Crystal, Symmetry, Case, Theory, Electron affinity (EA) [eV]
tetragonal NaMg2InSe4(100) slab, "I-42m, no. 121", t_film = 6.2 Å, HISS, 3.7